## low-density amorphous InGaZnO4 (5.53 g/cm³), Ga atom (neighbours O at 1.83, 1.84, 1.85 and 1.88 Å; nearest metal Ga at 3.06 Å; 2.33 Å from the defect) at interstitial H (charge +1; as a hydroxyl; nearest metals Ga at 2.3 Å, In at 2.8 Å, In at 2.9 Å, In at 3.2 Å and In at 3.3 Å)
r²SCAN results
remark: such values missed their lab check; a learned potential made the glass
quadrupole coupling C_Q of ⁷¹Ga: 8.9 MHz
field-gradient asymmetry η: 0.39